CH2CH2CHCHCH ring adsorbed on Al/Rh-terminated RhAl(110) by rev-vdW-DF2 -> adsorbate net charge from Bader charge analysis -0.27 e, adsorption-induced work function shift Δφ for a surface area of 1.01 nm² per adsorbate -0.73 eV, ω_max of the adsorbate (harmonic) 3082 cm^-1
bare Si(001)-2×1, gain peak (mostly the Si-H stretch of SiH3 bonded to C) in the infrared difference spectrum (after less before, reacting groups only, field normal to the surface, 20 cm-1 line width) of the step SiH4(g) → SiH3* + H* (at the two atoms of one dimer (bare Si and bare C)), supercell cross-section 2.4 nm² by r²SCAN+rVV10 (remark: not checked against measurements; this method's intensities are noisy on Si and Ge, and weak ones by twofold or more; the structure has an imaginary mode, so may not be a minimum; the product may have lower forms) -> infrared intensity per cell of a single line as high as the gain peak 31 km/mol
gas-phase dissociation Mo(EtCp)2H → Mo(EtCp)H + EtCp by PBE0-D3(BJ)//ωB97X-D3(BJ) (remark: not checked against measurements; a ground state's spin is unsure) -> ΔE_diss(0 K) 4.91 eV
4H-silicon carbide (P63mc, #186), substitutional fluorine on the carbon site complexed with substitutional phosphorus on the silicon site (FC–PSi), 4H polytype, charge +1, spin 1/2, on the hexagonal site of Si and the quasi-cubic site of C, about C1 symmetry, nucleus: C with 1 P at 1.87 Å and 3 Si at 1.88 to 1.91 Å, 4.88 Å from the atom with the most spin by r²SCAN on HSE06 geometries (remark: in a test radical the isotropic part was over 25% off the all-electron value) -> ¹³C isotropic hyperfine parameter a_iso 35.7 MHz, ¹³C anisotropic hyperfine parameter b (A∥ = a + 2b) 2.55 MHz
wurtzite aluminum nitride (P63mc, #186), substitutional silicon on the aluminum site (SiAl), charge 0, spin 1/2, about Cs symmetry, nucleus: Al with 4 N at 1.88 to 1.90 Å, 3.15 Å from the atom with the most spin by DD-PBE0 on HSE06 geometries (remark: this charge is never the stable one) -> ²⁷Al C_Q -2.06 MHz, local spin population from Voronoi analysis 0.020 electrons
tetragonal (P42/nmc) Hf0.5Zr0.5O2 with Y on 3.12% of the cation sites, Gd on 3.12% of the cation sites and compensating vacancies on 1.56% of the O sites, stress-free, one quasi-random Hf15Zr15YGdO63 cell by HSE06 (remark: not checked against measurements) -> pseudocubic short-axis length 5.086 Å, b_pc (a_pc ≤ b_pc ≤ c_pc) 5.094 Å, long-axis lattice parameter of the pseudocubic cell 5.177 Å
clean Cu(111), Cl atom (bonded to Al, and to Cu of the surface; one of 2 alike) of intact adsorbed AlCl3, at a coverage of 1.14/nm² by r²SCAN+rVV10 -> interatomic distance between bonded Cl and Al atoms 2.20 Å, adsorbate–substrate bond distance d(Cl–Cu) 2.54 Å, perpendicular height above the outermost heavy atom of the adsorbate-free substrate 2.6 Å
NH3 adsorbed on Co(0001) bearing a monolayer H overlayer in fcc hollows, not dissociated, surface concentration 1.19E14 cm-2 by rev-vdW-DF2 (remark: not checked against measurements) -> adsorption energy, defined as E(adsorbate/surface) − E(surface) − E(free adsorbate) -0.15 eV